Simulation summary

DFT (PBE) gives cubic antiperovskite Fe3ZnC (biaxially strained by -0.8% in the (001) plane) a calculated energy gap of 0.00 eV.

GW (G0W0@PBE) predicts that As2SiTeO8 (Pm) has a calculated energy gap of 2.90 eV.

rev-vdW-DF2 gives ordered W0.5Mo0.5Se0.5Te1.5 (P3m1) a calculated energy gap of 0.62 eV.

DFT (PBEsol) gives ordered ScGa0.5Al0.5O3 (P-6m2) (-1.2% strain applied along the [11-20] axis) a calculated energy gap of 3.21 eV.